At the MACE-MPA-0 (machine-learned potential) level, Y2AsBi (P4/mmm) shows a single-crystal elastic constant C44 of 29.01 GPa, a VRH Poisson's ratio of 0.235, a polycrystalline longitudinal sound velocity of 4.135 km s⁻¹, a transverse sound velocity vt of the polycrystalline aggregate of 2.435 km s⁻¹ and a θD from elastic constants of 263.1 K. At the PET-OMAD-S (machine-learned potential) level, AgSnSb (P3m1) shows a lowest optical-branch frequency at the BZ center (negative for an imaginary mode) of 83.95 cm^-1. According to PBEsol, ScZn3AlO6 (R3m) has an effective mass of electrons of 0.32 m_e. At the PBEsol level, Rb2O8IBr (I-4m2) shows an effective mass of electrons of 0.70 m_e. According to PBEsol, Mn4SSe2Te (Pmm2) (at 2 gigapascals) has an atomic volume of 23.3 Å3/atom. At the r²SCAN level, BiGaSeO6 (P312) shows an atomic volume of 12.1 Å3/atom. According to PBEsol, Pd4Ag5 (Immm) has a bulk elastic modulus of 153 GPa. According to HSE06, AgAu2Sb (Pmmm) (remark: doubtful: it includes the strain energy of another functional's geometry) has an E_form of 0.11 eV atom⁻¹. According to r²SCAN, Ge5Si7C4 (Pm) (+2% strain along [001], no Poisson relaxation) has a DOS within ~0.4 eV of EF of 0.069 states/eV per atom, an elastic strain energy of 4.354 meV per atom and a σ_uniaxial (tensile > 0) of 4.453 GPa. At the r²SCAN level, V2ZrTiSi4 (Pm) shows a crystallographic density Dx of 4.998 g/cm^3, a ⟨dNN⟩ of 2.467 Å, a cell length a of 4.976 Å, a b-axis lattice constant of 3.666 Å, a cell parameter along the c axis of 6.436 Å and a conventional unit cell angle β of 90.79 deg. According to LDA, LiNiI4 (P2/m) has a net magnetic moment μ of 0.13 μ_B/atom. At the PET-OMat-S (machine-learned potential) level, Mg2ZnAl (P4mm) shows an E_form of 0.00 eV atom⁻¹. At the MACE-MPA-0 (machine-learned potential) level, Mn4Fe3Ni (I4/mmm) shows a lowest optical-branch frequency at the BZ center (negative for an imaginary mode) of 128.4 cm^-1. At the PBEsol+SOC level, YFeB (P4/nmm) ((001) in-plane biaxial strain of +2%) shows a DOS within ~0.2 eV of EF of 1.086 states/eV per atom and a largest single-atom μ_orb (magnitude) of 0.003 Bohr magnetons. At the r²SCAN level, Ta2Ni5Pd5 (Pmmm) shows a reflectivity at 589 nm of 59.56 %, a real part of the complex refractive index at 589 nm of 3.890, an extinction coefficient at 589 nm of 3.816, a real part of the complex refractive index at 193 nm of 1.173 and an extinction coefficient at 193 nm of 2.153. According to PBEsol, HfFePd6 (P4/mmm) ((001) in-plane biaxial strain of -2.4%, no out-of-plane cell relaxation) has an elastic strain energy of 25.29 meV per atom and a mean in-plane stress σ∥ (positive = tensile) of -12.12 GPa.